Calculated properties

When monoclinic Hf3Ni2Rh2As4 [Pm] is calculated with r2SCAN, the states at the Fermi level per eV per atom of its element (Hf 5d) is 0.57, the states at the Fermi level per eV per atom of its element (Ni 3d) is 0.56, the states at the Fermi level per eV per atom of its element (Rh 4d) is 0.85, the states at the Fermi level per eV per atom of its element (As 4s) is 0.019 and the states at the Fermi level per eV per atom of its element (As 4p) is 0.29.
When trigonal SrPdPt2Ge2 [P-3m1] is calculated with r2SCAN, the nearest neighbours (Pt–Ge) is 2.48 Å, the nearest neighbours (Pd–Pt) is 2.81 Å and the nearest neighbours (Sr–Ge) is 3.36 Å.
When Y2Pd6Sn [P-3m1] is calculated with r2SCAN, the shear modulus is 20.7 GPa, the Young's modulus is 59.0 GPa, the Poisson ratio is 0.42, the density is 9.20 g/cm³, the hydrostatic bulk modulus is 126 GPa and the universal anisotropy index is 6.3.
When orthorhombic BaAg2GeTe4 [I222] is calculated with r2SCAN+rVV10, the states at the Fermi level is 0.046 per eV per atom.
When rhombohedral silver bismuth sulfide [R-3m] is calculated with r2SCAN, the electron density of states mass is 0.41 m_e, the effective density of conduction states at 300 K is 6.6e+18 per cm³, the distance to the next conduction band is 1.52 eV, the hole mass is 0.33 m_e, the hole density of states mass is 1.8 m_e and the effective density of valence states at 300 K is 5.8e+19 per cm³.
When monoclinic La4SbAsTe2 [P2/m] is calculated with r2SCAN+rVV10, the plasma frequency is 3.37 eV, the rms Fermi velocity is 5.68 ×10⁵ m/s, the resistivity times mean free path is 25.8 ×10⁻¹⁶ Ω m², the lowest plasma frequency is 3.23 eV, the highest plasma frequency is 3.49 eV and the resistivity times mean free path along best axis is 24.1 ×10⁻¹⁶ Ω m².
We ran r2SCAN on tetragonal Ag5Zn2Sn [I4/mmm] and found that its interband ε2 (0.5 eV) is 84, its interband ε2 (0.75 eV) is 48, its interband ε2 (1 eV) is 38, its interband ε2 (1.25 eV) is 35, its interband ε2 (1.5 eV) is 20 and its interband ε2 (2 eV) is 9.2.
We ran r2SCAN on rhombohedral Cs2Pt3PaO12 [R-3m] and found that its magnetisation is 0.15 T and its spin polarisation at Fermi level is -32 %.
We ran r2SCAN on hexagonal V4InAlN2 [P-6m2] and found that its formation energy is -0.79 eV/atom.
We ran r2SCAN on cubic Rb2MgHgF6 [Fm-3m] and found that its gap slope with pressure is 40.7 meV/GPa, its theoretical gap slope with log volume is -2.77 eV, its theoretical least direct gap slope with log volume is -2.77 eV and its hydrostatic bulk modulus is 68.0 GPa.
When CaCoTeO6 [Cc] is calculated with r2SCAN+U, the electron mass (at 12° from the normal to the bc plane) is 20 m_e and the electron mass (along b) is 28 m_e.
We ran r2SCAN on La2MnRh4As3 [P-4m2] and found that its states at the Fermi level per eV per atom of its element (La 5d) is 0.56, its states at the Fermi level per eV per atom of its element (La 4f) is 0.073, its states at the Fermi level per eV per atom of its element (Mn 3d) is 0.36, its states at the Fermi level per eV per atom of its element (Rh 4d) is 0.59, its states at the Fermi level per eV per atom of its element (As 4s) is 0.017 and its states at the Fermi level per eV per atom of its element (As 4p) is 0.30.